DFT results

[GGA-PBEsol] trigonal Co₂Ag₃Cu (space group P3m1) (remark: without LO-TO splitting): highest-frequency Γ mode without LO–TO splitting = 249 cm-1
[rVV10] Mg2MnBr6 (space group P-31m): calculated band gap = 1.89 eV
[TM] tetragonal TaNbWMo(110) slab (space group P4mm), 4.5 Å thick layer: calculated band gap = 0.00 eV
[r²SCAN] monoclinic KSmPdO₃ (space group C2/m): maximum site-projected spin moment = 4.878 μB
[r²SCAN] monoclinic BaWO₄(001) slab (space group P2₁/m), 21.8 Å thick layer: electron affinity χ = 3.58 eV
[HSE] CoPdSb2 (space group P-3m1), (10-10) surface, 10.3 Å film: vacuum work function = 4.69 eV
[vdW-DF-cx] Mn2Fe (space group C2/c), (001) surface, 3.9 Å film (remark: doubtful: it includes the strain energy of another functional's geometry): surface energy σ = 3.41 J/m²
[r²SCAN] Ga5NPAs3 (space group Cm), neutral Ga vacancy (site 2 of 5), 30-atom cell: calculated HOMO-LUMO energy gap ΔEHL = 0.000 eV
[r²SCAN] tetragonal MnGaGe (space group P4/nmm), In atom occupying a Ga lattice site, substitution level 1/8: lattice parameter along the a axis = 4.075 Å, cell parameter along the c axis = 5.937 Å, average distance from the impurity site to the 9 nearest atoms = 2.830 Å, volumetric strain based on volume per atom = 2.704 %
[vdW-DF-cx] La2Hf3O9 (space group I23), Sc substituting for Hf, 1 in 6: total spin magnetic moment of the cell = 0.997 μB, maximum site-projected spin moment = 0.246 μB
[r²SCAN] Sr2Zn2GeSn (space group P-6m2), (11-20) surface, 4.5 Å film: mean nearest-neighbour (NN) spacing = 2.692 Å, film thickness (nucleus to nucleus) = 2.650 Å, minimum interatomic distance = 2.377 Å
[GGA-PBEsol] monoclinic Ru₃Pt₂Ag (space group Cm): D(E) averaged from about 0.2 eV below to about 0.2 eV above EF = 1.119 states/eV per atom, VRH shear modulus G = 123.8 GPa, polycrystalline Young's modulus (Hill) = 321.6 GPa, Poisson's ratio (Voigt–Reuss–Hill average) = 0.298, polycrystalline longitudinal elastic wave velocity vl = 5.290 km s⁻¹, isotropic aggregate VS = 2.836 km s⁻¹
[SevenNet-l3i5 (machine-learned potential)] monoclinic Hg₂Zn₂STe₃ (space group Cm) (remark: without LO-TO splitting): highest-frequency Γ mode without LO–TO splitting = 248 cm-1
[r²SCAN] orthorhombic TiPt₅(100) slab (space group Cmmm), 5.8 Å thick layer: D(E) averaged from about 0.2 eV below to about 0.2 eV above EF = 0.684 states/eV per atom
[r²SCAN] trigonal MgZnO₂ (space group P3m1), In atom occupying a Mg lattice site (site 2 of 3), substitution level 1/9: lattice parameter along the a axis = 3.286 Å, cell parameter along the c axis = 15.57 Å, average distance from the impurity site to the 4 nearest atoms = 2.119 Å, volumetric strain based on volume per atom = 2.552 %
[r2SCAN+SOC] rhombohedral Ti₂TaNbC₃ (space group R3m), neutral Ta monovacancy, 28-atom host supercell, chemical potentials taken from the elemental phases (remark: doubtful: it includes the strain energy of another functional's geometry): formation energy E_f = 5.90 eV